- Cl adsorbed on the Si-terminated (112) surface of tetragonal WSi2 with 12.1 preadsorbed F atoms per nm², periodic surface cell of 1.24 square nanometres: optB88-vdW//rev-vdW-DF2 (remark: the same calculation in rev-vdW-DF2 missed its lab check on clean surfaces; the surface itself rearranges; the layer rearranges into a higher form than its reference, and a lower one may exist; the layer has a lower arrangement that the search missed; the search may have missed a lower arrangement of the layer; may include a further rebuilding of the surface) energy of adsorption (negative = exothermic) -3.19 eV, adsorption energy penalty vs. the clean surface (positive = weaker binding) 0.61 eV
- NH3/Rh(211) with 1.7 acac nm⁻² preadsorbed, 1.78 nm² cell, acac: acetylacetonate: RPBE//rev-vdW-DF2 (remark: the same calculation in rev-vdW-DF2 missed its lab check on clean surfaces) energy of adsorption (negative = exothermic) -0.80 eV
- AlH(CH3)2 adsorbate on the Al3Sc(111) slab with mixed Al–Sc termination and a pre-existing adlayer of 8.6 CH3 units per nm², periodic surface cell of 1.16 square nanometres: optB88-vdW//rev-vdW-DF2 (remark: the same calculation in rev-vdW-DF2 missed its lab check on clean surfaces) energy of adsorption (negative = exothermic) -0.72 eV
- O2 on the (0001) surface of ruthenium precovered with 5.9 chlorine atoms per nm², periodic surface cell of 1.02 square nanometres: rev-vdW-DF2 (remark: this method missed its lab check on clean surfaces) energy of adsorption (negative = exothermic) -1.80 eV
- cyclo[CH2CH2CH2CH2CH2]* on Si/Ti-terminated C54-type TiSi2 (131) (cell axes a < b < c): RPBE//rev-vdW-DF2 (remark: the same calculation in rev-vdW-DF2 missed its lab check) energy of adsorption (negative = exothermic) 0.10 eV, ΔE_form (ref. CH4(g) and H2(g)) 4.21 eV
- aniline adsorbed on a free monolayer of MoSe2, 0.66 intact molecules per nm²: rev-vdW-DF2//r2SCAN+rVV10 (remark: not checked against measurements) adsorption energy, defined as E(adsorbate/surface) − E(surface) − E(free adsorbate) -0.57 eV
- aniline adsorbed on bare 4H-SiC(11-20), 0.93 intact molecules per nm²: ωB97M-V//r2SCAN+rVV10 (remark: the same calculation in r2SCAN+rVV10 missed its lab check) adsorption energy, defined as E(adsorbate/surface) − E(surface) − E(free adsorbate) -4.82 eV
- Hf(NMe2)4 adsorbed on amorphous Si3N4 with 4.3 F and 4.3 NH per nm², 0.86 intact molecules per nm²: RPBE-D3//r2SCAN+rVV10 (remark: not checked against measurements; one small patch, and a learned potential made the glass; the surface is metastable, as it has a lower form) adsorption energy, defined as E(adsorbate/surface) − E(surface) − E(free adsorbate) -1.26 eV
- Al(C2H5)3 adsorbed on Al-terminated θ-CuAl2(001) precovered with 2.2 Me-amd per nm², 1.83 nm² cell, Me-amd: N,N'-dimethylacetamidinate: r2SCAN+rVV10//rev-vdW-DF2 (remark: the same calculation in rev-vdW-DF2 missed its lab check on clean surfaces; the surface itself rearranges; the layer has a lower arrangement that the search missed) energy of adsorption (negative = exothermic) -1.27 eV
- iodine adatom on iodine-precovered iridium (111) (5.8 × 10¹⁴ preadsorbed atoms/cm²), periodic surface cell of 1.03 square nanometres: RPBE//rev-vdW-DF2 (remark: the same calculation in rev-vdW-DF2 missed its lab check on clean surfaces) energy of adsorption (negative = exothermic) -1.46 eV, adsorption energy penalty vs. the clean surface (positive = weaker binding) 0.91 eV
- WCl5 adsorbed on CH3-terminated Si(111), with one CH3 on each top Si atom, 0.87 intact molecules per nm²: HSE06-D3//r2SCAN+rVV10 (remark: not checked against measurements; the program warned about an electronic state; the gap nearly closes, so it's sensitive to the cell and method) adsorption energy, defined as E(adsorbate/surface) − E(surface) − E(free adsorbate) -0.55 eV
- Co(tmeda)Cl2 adsorbed on Si-terminated CoSi2(111), tmeda: tetramethylethylenediamine: RPBE//rev-vdW-DF2 (remark: the same calculation in rev-vdW-DF2 missed its lab check; some starts fell apart, so it may be short-lived) energy of adsorption (negative = exothermic) -0.30 eV
- C2H4 adsorbed on the hydroxylated monoclinic HfO2 (001) surface (7.6 bridging OH/nm²), 0.95 intact molecules per nm²: ωB97M-V//r2SCAN+rVV10 (remark: not checked against measurements) adsorption energy, defined as E(adsorbate/surface) − E(surface) − E(free adsorbate) -0.45 eV
- RuO4 adsorbed on Ge(100)-(2×1), with one H on each dimer atom, coverage 0.78 per nm², intact: rev-vdW-DF2//r2SCAN+rVV10 (remark: not checked against measurements; the gap nearly closes, so it's sensitive to the cell and method; at best metastable, as a reacted form is lower in r2SCAN+rVV10) adsorption energy, defined as E(adsorbate/surface) − E(surface) − E(free adsorbate) -0.48 eV
- MeOH adsorbed on bare tetragonal W2N(001), of the β-Mo2N type, 0.68 intact molecules per nm²: RPBE (remark: the same calculation in r2SCAN+rVV10 missed its lab check; the surface is metastable, as it has a lower form) adsorption energy, defined as E(adsorbate/surface) − E(surface) − E(free adsorbate) -0.52 eV
- SiH2Cl2 on fluorinated anatase TiO2(001) exposing 4.7 terminal F per 100 Å², 0.78 intact molecules per nm²: r2SCAN+rVV10 (remark: not checked against measurements; partly dissociated, with a bond stretched by over 18%; the real surface's reconstruction is left out; at best metastable, as a reacted form is lower in r2SCAN+rVV10) adsorption energy, defined as E(adsorbate/surface) − E(surface) − E(free adsorbate) -0.88 eV
- AlH(CH3)2 on Al3Ti(110) with Al termination and an I precoverage of 6.4 per nm², periodic surface cell of 1.4 square nanometres: optB88-vdW//rev-vdW-DF2 (remark: the same calculation in rev-vdW-DF2 missed its lab check on clean surfaces; the surface itself rearranges; the layer rearranges into a lower form than its reference; an adsorbed state may be short-lived; the layer has a lower arrangement that the search missed) energy of adsorption (negative = exothermic) -1.05 eV
- MoOCl4 adsorbed on Mo(321) precovered with 7.2 CO per nm², 1.11 nm² cell: rev-vdW-DF2 (remark: this method missed its lab check on clean surfaces; the layer rearranges into a higher form than its reference, and a lower one may exist; it may split as it lands) energy of adsorption (negative = exothermic) -4.49 eV, adsorption energy penalty vs. the clean surface (positive = weaker binding) 2.38 eV
- NF3 on clean In0.5Ga0.5As(110), 0.69 intact molecules per nm²: RPBE-D3//r2SCAN+rVV10 (remark: the same calculation in r2SCAN+rVV10 missed its lab check; the alloy is an ordered stand-in; at best metastable, as a reacted form is lower in r2SCAN+rVV10) adsorption energy, defined as E(adsorbate/surface) − E(surface) − E(free adsorbate) -0.07 eV
- SiHCl3* on Si-terminated TaSi2(10-12) precovered with 11.8 Si*/nm², periodic surface cell of 1.53 square nanometres: r2SCAN+rVV10//rev-vdW-DF2 (remark: the same calculation in rev-vdW-DF2 missed its lab check on clean surfaces) energy of adsorption (negative = exothermic) -0.49 eV
- atomic I adsorbed on Ni-terminated δ-Ni2Si(100) (axes b < a < c) precovered with 22.9 Ni per nm², periodic surface cell of 1.05 square nanometres: r2SCAN+rVV10//rev-vdW-DF2 (remark: the same calculation in rev-vdW-DF2 missed its lab check on clean surfaces; may include the slab's own magnetism) energy of adsorption (negative = exothermic) -3.45 eV, adsorption energy penalty vs. the clean surface (positive = weaker binding) -0.21 eV
- additional AlCl adsorbed on Al/Rh-terminated RhAl(110) precovered with 4.9 AlCl per square nanometre, periodic surface cell of 1.01 square nanometres: rev-vdW-DF2 (remark: this method missed its lab check on clean surfaces) energy of adsorption (negative = exothermic) -2.90 eV, adsorption energy penalty vs. the clean surface (positive = weaker binding) 0.13 eV
- Co(CO)4/CoAl(110) adsorption system (Al/Co-terminated, 14.3 Al/nm² preadsorbed), periodic surface cell of 0.91 square nanometres: optB88-vdW//rev-vdW-DF2 (remark: the same calculation in rev-vdW-DF2 missed its lab check on clean surfaces) energy of adsorption (negative = exothermic) -2.56 eV
- Hf(NMe2)4 adsorbed on GaN(10-10), with one NH2 on each top Ga and one H on each top N, coverage 1.01 per nm², intact: r2SCAN+rVV10 (remark: not checked against measurements) adsorption energy, defined as E(adsorbate/surface) − E(surface) − E(free adsorbate) -1.21 eV